{"compound": "monoclinic ZrO₂", "system": "Al_Zr-V_O pair, charge +2, spin 1/2, on the O site with 3 Zr at a mean 2.09 Å, about C1 symmetry, nucleus: O with 1 Al at 1.86 Å and 1 Zr at 2.15 Å, with the most spin", "method": "hybrid DFT (HSE06)", "isotropic hyperfine parameter a for ¹⁷O [MHz]": -52.3, "anisotropic part b of the ¹⁷O hyperfine interaction (A∥ = a_iso + 2b) [MHz]": -125, "¹⁷O quadrupole coupling constant [MHz]": -12.7, "EFG asymmetry parameter η": 0.22, "local spin population from Voronoi analysis [electrons]": 0.818, "s-projected spin magnetization within the atom's PAW sphere [electrons]": 0.013}
{"compound": "atomic Cl adsorbed on Si-terminated TaSi₂(101̄2) precovered with 5.2 Cl per nm²", "system": "cell cross-section 1.53 nm^2", "method": "rev-vdW-DF2", "smallest bond length between Cl of the adsorbate and Si of the surface [angstrom]": 2.11}